Crystal & Symmetry & Case & Theory & Incompressibility [GPa] & lab value \\
\hline
tetragonal ordered CoGa0.2Al0.8 & P4/mmm & - & HSE & 205 & - \\
Sr2CdZnO2Te2 & P3m1 & - & HSEsol & 52 & - \\
Sc2FeAlC & P4/mmm & - & MACE-MPA-0 (machine-learned potential) & 107 & - \\
tetragonal Ba2AlO4 & I4/mmm & - & HSE & 94 & - \\
CsMg3CdSb3 & Pmm2 & - & r²SCAN & 24 & - \\
orthorhombic SrMgS2 & Pmmn & - & r²SCAN & 57 & - \\
monoclinic Bi2AlS4I & C2/m & - & PET-MAD-S 1.6 (machine-learned potential) & 34 & - \\
Ni3Al & I4/mmm & - & HSE & 193 & Ni3Al (L1_2, Pm-3m): bulk modulus = 179.3 GPa \\
trigonal NbMo2CrN4 & P3m1 & - & MACE-MPA-0 (machine-learned potential) & 371 & - \\
monoclinic Sr2GaSiP & P21/m & - & PET-OMat-S (machine-learned potential) & 36 & - \\
trigonal ordered Hg0.5Zn0.5Se0.25Te0.75 & P3m1 & - & SevenNet-0+D3(BJ) (machine-learned potential) & 46 & - \\
monoclinic BeSnPSb & Cc & - & r²SCAN & 64 & - \\
monoclinic CoCu6 & C2/m & - & EAM (force field) & 133 & - \\
GaAlAsSb & P3m1 & on the lattice of GaAlPSb & r²SCAN & 77 & - \\
monoclinic AgZn2ScSe4 & Pm & - & GGA-PBEsol & 55 & - \\
orthorhombic Ru2AgCu3 & Amm2 & - & PET-OMat-S (machine-learned potential) & 167 & - \\